non-crystalline Al2O3 carrying 7.2 fluorine atoms per nm² of surface, surface F atom (bonded to Al, and to Al of the adsorbate; 0.4 Å above the adsorbate-free surface's top heavy atom) beside intact adsorbed AlMe2Cl, adsorbate coverage of 0.90 per nm² by PBEsol ΔSCF on r²SCAN+rVV10 geometries (remark: its lab check passed, but had no case like this; one small patch, and a learned potential made the glass; the surface is metastable, as it has a lower form; a bond of the surface opens) => F 1s BE (vs. E_vac of the adsorbate-free surface, one-point calibration to experiment) 693.31 eV